First-principles data

Task: estimate the PBE+D3 result for monoclinic ZnCdSi₂O₆ (Cm) (-0.75% (010) biaxial strain).
Answer: conduction-band effective mass 0.31 m₀

Task: estimate the DFT-LDA result for orthorhombic Cd₃SeTe₂ (Imm2) (at the lattice parameters of Hg₃SeTe₂) (remark: doubtful: the gap is so narrow that the bands may be crossed or inverted).
Answer: theoretical minimum direct energy gap 0.139 eV

Q: What does PET-MAD-S 1.6 (machine-learned potential) give for Al4PSb2As (Pmm2) (at 8 GPa) (remark: without LO-TO splitting)?
A: The top zone-centre optical mode is 447 cm-1.

Task: estimate the GGA-PBEsol result for tetragonal Mn₂HgPb (P4/mmm) (remark: not the ground state).
Answer: magnetic moment 1.96 μB per atom

Task: estimate the r²SCAN result for ZrVS4 (P-6m2) (remark: doubtful).
Answer: near-Fermi-level density of states (DOS, window half-width ≈ 0.2 eV) 0.170 states/eV per atom and spin polarization near the Fermi level 20.05 %

Task: estimate the PET-OMat-S (machine-learned potential) result for cubic ZnNiCo₄S₈ (F4̄3m).
Answer: formation energy per atom -0.48 eV/atom

Task: estimate the SevenNet-l3i5 (machine-learned potential) result for monoclinic PbHg₃Se₂Te₂ (Pm).
Answer: formation energy per atom -0.22 eV/atom

Q: What does GGA-PBE give for orthorhombic FeCo₃ (Pmm2) (-1% (010) biaxial strain)?
A: The largest Fe–ligand distance in the first coordination shell is 2.527 Å and the strain component in the direction normal to (010) is 0.656 %.

Task: estimate the PET-OMat-S (machine-learned potential) result for NiZnSn2 (P-3m1) (-0.5% biaxial strain in the (11-20) plane).
Answer: E_strain 0.402 meV/atom and average in-plane normal stress (+ tensile, − compressive) -0.647 GPa

Experimentally, Ni (fcc, Fm-3m) has a saturation moment per atom of 0.604 μB.
Task: estimate the GGA-PBEsol result for Ni (P6/mmm).
Answer: magnetic moment 0.63 μB per atom

Q: What does PBE+U give for monoclinic RuCo₅O₈ (Cm)?
A: The V/N is 10.9 Å^3/atom.

Task: estimate the PBE0@PBE result for rhombohedral AlIn₃O₆ (R3).
Answer: theoretical minimum direct energy gap 3.839 eV